First-principles data

Q: What does rVV10 give for Hf<sub>2</sub>Se<sub>4</sub>BrCl<sub>3</sub> (space group P1)?
A: The average electron effective mass is 0.82 m_0.

Q: What does DFT (PBEsol) give for HgN<sub>2</sub> (space group C2/m)?
A: The average electron effective mass is 0.13 m_0.

Task: estimate the DFT (LDA) result for ZnCsAs (space group P6<sub>3</sub>/mmc).
Answer: average electron effective mass 0.30 m_0

Task: estimate the hybrid DFT (HSE06) result for HgCs<sub>2</sub>Br<sub>3</sub>Cl (space group Cm).
Answer: average electron effective mass 0.37 m_0

Task: estimate the r²SCAN+D3(BJ)-ATM result for pyrochlore lutetium hafnate (space group Fd-3m).
Answer: average electron effective mass 0.55 m_0

Task: estimate the DFT (LDA) result for Mo<sub>2</sub>W<sub>2</sub>S<sub>7</sub>Se (space group P3m1) (remark: doubtful).
Answer: average electron effective mass 0.65 m_0

Task: estimate the vdW-DF-cx result for AlAg<sub>2</sub>BS<sub>4</sub> (space group I-4).
Answer: average electron effective mass 0.23 m_0

Task: estimate the DFT (PBEsol) result for K<sub>2</sub>NaCsI<sub>4</sub> (space group P2/m).
Answer: average electron effective mass 0.33 m_0

Q: What does TASK give for Zn<sub>4</sub>HgCdSe<sub>2</sub>Te<sub>4</sub> (space group C2)?
A: The average electron effective mass is 0.13 m_0.

Q: What does DFT (PBEsol) give for SrBa<sub>2</sub>O<sub>3</sub> (space group Immm)?
A: The average electron effective mass is 0.50 m_0.

Q: What does DFT (r2SCAN) give for Ga<sub>2</sub>AlInSe<sub>6</sub> (space group Cm)?
A: The average electron effective mass is 0.15 m_0.

Q: What does DFT (r2SCAN) give for GaKGeSe<sub>2</sub>S<sub>2</sub> (space group C2)?
A: The average electron effective mass is 0.47 m_0.

Q: What does DFT (PBEsol) give for TiSi<sub>2</sub>C<sub>3</sub> (space group P3m1) (remark: doubtful)?
A: The average electron effective mass is 0.83 m_0.

Task: estimate the DFT (r2SCAN) result for In<sub>2</sub>Ag<sub>2</sub>SeTe<sub>3</sub> (space group C2).
Answer: average electron effective mass 0.06 m_0

Q: What does DFT (r2SCAN) give for Ca<sub>3</sub>AsBrCl<sub>2</sub> (space group P4/mmm)?
A: The average electron effective mass is 0.42 m_0.

Task: estimate the DFT (r2SCAN) result for ordered Li₂Te₀.₅Se₀.₅S₂ (space group C2/m).
Answer: average electron effective mass 0.39 m_0

Task: estimate the HLE16 result for AgNaSe (space group P6<sub>3</sub>/mmc).
Answer: average electron effective mass 0.17 m_0

Q: What does DFT (PBEsol) give for K2Ag2ZrS4 (space group C222)?
A: The average electron effective mass is 0.39 m_0.

Q: What does HISS+SOC give for SrZrP2O8 (space group P-3)?
A: The average electron effective mass is 0.80 m_0.

Q: What does TM give for RbCdIrBr5Cl (space group P1) (remark: doubtful)?
A: The average electron effective mass is 3.01 m_0.

Q: What does DFT (r2SCAN) give for Ti2Pt2InSb (space group I-42d) (remark: doubtful)?
A: The average electron effective mass is 0.73 m_0.

Task: estimate the r²SCAN+D3(BJ) result for Sn<sub>3</sub>ZrS<sub>8</sub> (space group R-3m).
Answer: average electron effective mass 0.44 m_0

Task: estimate the r²SCAN+D3(BJ) result for Ba2SeH2 (space group I4/mmm).
Answer: average electron effective mass 0.50 m_0

Task: estimate the DFT (r2SCAN) result for In<sub>6</sub>P<sub>3</sub>As<sub>2</sub>Sb (space group Pmm2) (remark: doubtful: the gap is so narrow that the bands may be inverted).
Answer: average electron effective mass 0.03 m_0

Task: estimate the DFT (PBEsol) result for HgSc2Se4 (space group P-42m).
Answer: average electron effective mass 0.19 m_0

Task: estimate the DFT (PBEsol) result for Mg<sub>4</sub>RbSb<sub>3</sub> (space group P4/mmm).
Answer: average electron effective mass 0.36 m_0

Task: estimate the DFT (LDA) result for Sr<sub>2</sub>SiF<sub>8</sub> (space group C2/m).
Answer: average electron effective mass 0.54 m_0

Task: estimate the DFT (LDA) result for LuAgSe2 (space group P2/m).
Answer: average electron effective mass 0.14 m_0

Q: What does N12 give for Tl<sub>2</sub>SiCl<sub>6</sub> (space group Fm-3m)?
A: The average electron effective mass is 0.62 m_0.

Q: What does DFT (PBEsol) give for Li<sub>2</sub>KCsCl<sub>4</sub> (space group Cmmm)?
A: The average electron effective mass is 0.49 m_0.

Task: estimate the r²SCAN+SOC result for RbGeSbI<sub>6</sub> (space group P312).
Answer: average electron effective mass 0.77 m_0

Task: estimate the r²SCAN+D4 result for MgCd3SeSTe2 (space group Pm).
Answer: average electron effective mass 0.14 m_0